{"compound": "MoTbO4Br", "space_group": "P-1", "method": "r²SCAN", "average electron effective mass [mₑ]": 1.70}
{"compound": "Ag3Y2CsS5", "space_group": "Cmcm", "method": "r²SCAN", "average electron effective mass [mₑ]": 0.31}
{"compound": "BaGa2P4O14", "space_group": "P-1", "method": "r²SCAN", "average electron effective mass [mₑ]": 0.54}
{"compound": "CuRb2As", "space_group": "Cmcm", "method": "r2SCAN+rVV10", "average electron effective mass [mₑ]": 0.42}
{"compound": "Y2NpO6", "space_group": "Immm", "method": "r²SCAN", "average electron effective mass [mₑ]": 5.20}
{"compound": "PbFCl-type YOCl", "method": "r²SCAN", "average electron effective mass [mₑ]": 0.55}
{"compound": "SnSe2", "space_group": "I-42d", "method": "r2SCAN+rVV10", "average electron effective mass [mₑ]": 0.24, "expt.": "SnSe2 (P-3m1): electron mass 0.4 m_e (single crystal, effective mass, n-type, uncertainty 0.2)"}
{"compound": "Sr2ZnSb2", "space_group": "Ibam", "method": "r2SCAN+rVV10", "average electron effective mass [mₑ]": 0.53}
{"compound": "La2TeS2", "space_group": "P-3m1", "method": "r2SCAN+rVV10", "average electron effective mass [mₑ]": 0.68}
{"compound": "NiCaOTe", "space_group": "P21/m", "method": "r²SCAN", "average electron effective mass [mₑ]": 1.20}
{"compound": "Ru3Nb2Ge2", "space_group": "R3m", "method": "r²SCAN", "average electron effective mass [mₑ]": 0.32}
{"compound": "Pd2As2O7", "space_group": "C2/m", "method": "r²SCAN", "average electron effective mass [mₑ]": 1.30}
{"compound": "Hf2CrTl2S6", "space_group": "C2/m", "method": "r²SCAN", "average electron effective mass [mₑ]": 1.20}
{"compound": "Rb2PbO3", "space_group": "Pnma", "method": "r²SCAN", "average electron effective mass [mₑ]": 0.51}
{"compound": "juangodoyite Na2Cu(CO3)2", "space_group": "P21/c", "method": "r²SCAN", "average electron effective mass [mₑ]": 15.00}
{"compound": "W3Se2S4", "space_group": "P-6m2", "method": "r2SCAN+rVV10", "average electron effective mass [mₑ]": 0.45}
{"compound": "La2Te2S", "space_group": "Cmc21", "method": "r2SCAN+rVV10", "average electron effective mass [mₑ]": 0.62}
{"compound": "TcRuLi4O6", "space_group": "C2", "method": "r²SCAN", "average electron effective mass [mₑ]": 17.00}
{"compound": "La2NpPuN6", "space_group": "P21/c", "method": "r²SCAN", "average electron effective mass [mₑ]": 6.50}
{"compound": "Ta2In3Cu3S8", "space_group": "C2", "method": "r²SCAN", "average electron effective mass [mₑ]": 2.70}
{"compound": "GdSrLiTe3", "space_group": "Cmcm", "method": "r2SCAN+rVV10", "average electron effective mass [mₑ]": 0.53}
{"compound": "NaPH", "space_group": "P1", "method": "r²SCAN", "average electron effective mass [mₑ]": 0.48}
{"compound": "RbKFe2I8", "space_group": "C2/m", "method": "r2SCAN+U+rVV10", "average electron effective mass [mₑ]": 23.00}
{"compound": "AgCuF3", "space_group": "I4/mmm", "method": "r²SCAN", "average electron effective mass [mₑ]": 1.90}
{"compound": "Ta2Ca3O8", "space_group": "C2/c", "method": "r²SCAN", "average electron effective mass [mₑ]": 5.40}
{"compound": "cubic PbCsF3", "method": "r²SCAN", "average electron effective mass [mₑ]": 0.55}
{"compound": "CoZnAc2O6", "space_group": "Fm-3m", "method": "r2SCAN+U", "average electron effective mass [mₑ]": 0.68}
{"compound": "ScCrB2O6", "space_group": "R-3", "method": "r2SCAN+U", "average electron effective mass [mₑ]": 1.50}
{"compound": "BaGeAs2", "space_group": "I-42d", "method": "r2SCAN+rVV10", "average electron effective mass [mₑ]": 0.36}
{"compound": "BaVB2O6", "space_group": "R-3", "method": "r2SCAN+U", "average electron effective mass [mₑ]": 2.30}
{"compound": "FeMg3O4", "space_group": "Fmmm", "method": "r2SCAN+U", "average electron effective mass [mₑ]": 1.60}
{"compound": "Bi2GeS4", "space_group": "R-3m", "method": "r2SCAN+rVV10", "average electron effective mass [mₑ]": 0.27}